Calculations on rutile-type TiO₂ with 2 P on the Ti sublattice and 2 N on the O sublattice per 8-formula-unit cell (most stable configuration found, fully relaxed cell, C2 symmetry) with r²SCAN+rVV10 (remark: not checked against measurements; the rutile cell is partly reconstructed) yield a mean bond length of Ti of 1.952 Å, a shortest bond of Ti of 1.825 Å, an effective coordination number of Ti of 5.3, a largest displacement of Ti from its ideal site of 0.43 Å, a mean bond length of P of 1.559 Å and a shortest bond of P of 1.518 Å.

With r²SCAN+rVV10, we obtain for Hf-doped rutile TiO₂ (1 Hf replacing Ti in 8 formula units) ((110) epilayer with 0% biaxial strain, sp. gr. C2/m) (remark: not checked against measurements; for one orientation of the dopants) a mean bond length of Ti of 1.954 Å, a shortest bond of Ti of 1.880 Å, an effective coordination number of Ti of 5.8, a largest displacement of Ti from its ideal site of 0.14 Å, a mean bond length of Hf of 2.057 Å and a shortest bond of Hf of 2.049 Å.

With r²SCAN+rVV10, we obtain for TiO₂ in the anatase structure ((112) epilayer with -3% biaxial strain, sp. gr. C2/c) (remark: not checked against measurements) a mean bond length of Ti of 1.933 Å, a shortest bond of Ti of 1.909 Å, an effective coordination number of Ti of 6, a largest displacement of Ti from its ideal site of 0.07 Å and a largest displacement of O from its ideal site of 0.06 Å.

With r²SCAN+rVV10, we obtain for Mg-doped anatase TiO₂ (1 Mg substituting for Ti and 1 interstitial Mg per 8 formula units) (most stable configuration found, fully relaxed cell, P1 symmetry) (remark: not checked against measurements) a mean bond length of Ti of 1.945 Å, a shortest bond of Ti of 1.784 Å, an effective coordination number of Ti of 5.7, a largest displacement of Ti from its ideal site of 0.22 Å, a mean bond length of Mg of 2.007 Å and a shortest bond of Mg of 1.945 Å.